DFT results

GeVO<sub>4</sub> in I4<sub>1</sub>md by r2SCAN+U -> elastic shear modulus 142 GPa, Young's modulus E 360 GPa
mercury hafnium oxide (Hg<sub>2</sub>Hf<sub>7</sub>O<sub>16</sub>) in R-3 by r²SCAN -> elastic shear modulus 77 GPa, Young's modulus E 205 GPa